| Formula | Space group | System | Method | Remark | Result |
|---|---|---|---|---|---|
| Pd$_2$CoSn | F$\bar{4}$3m | - | r2SCAN | - | density of states within about 0.2 eV of the Fermi level 0.458 states/eV per atom; mean Fermi velocity 7.965 10⁵ m/s; spin polarisation near the Fermi level -23.15 %; largest spin moment on one atom 1.931 μB |
| Cu$_2$InSn | Cmmm | - | PET-OMat-S (machine-learned potential) | doubtful: it relaxed to a cell whose proportions differ from the given one's by over 8% | lowest optical phonon at the zone centre (negative if imaginary) -62.59 cm⁻¹ |
| Ni2Ge | P63/mmc | - | SCAN | - | density of states within about 0.2 eV of the Fermi level 0.585 states/eV per atom |
| Ge$_3$Sn$_2$SeTe$_4$ | Imm2 | +1% isotropic strain within the (001) plane | SevenNet-l3i5 (machine-learned potential) | - | volume 29.8 Å³ per atom |
| PbHgZnTe$_3$ | I4mm | 1 GPa | r2SCAN | - | density of states within about 0.2 eV of the Fermi level 0.463 states/eV per atom |
| HfTaAg | P4/nmm | - | PET-OMAD-S (machine-learned potential) | - | volume 18.4 Å³ per atom |
| InBi$_2$Se$_4$ | R$\bar{3}$m | - | optB88-vdW | - | formation energy -0.38 eV per atom |
| ZnWSe$_4$ | Cc | - | PET-OMAD-S (machine-learned potential) | - | transverse speed of sound in a polycrystal 1.475 km/s; elastic Debye temperature 174.2 K |